First-principles data

formula, space group, case, method, max. atomic spin moment ms [Bohr magnetons], maximum magnitude of the site-projected orbital moment [Bohr magnetons]
SrCoS₂O₈, #12, on the lattice of BaCoS2O8, PBEsol+SOC, 2.634, 0.142